First-principles data

| crystal | space group | case | theory | formation energy from the elements [eV/atom] |
|---|---|---|---|---|
| UNb3 | R-3m | - | DFT-r2SCAN | 0.11 |
| Rh<sub>2</sub>NiSb<sub>3</sub> | P2<sub>1</sub>/m | spin polarization neglected | r²SCAN+rVV10 | -0.43 |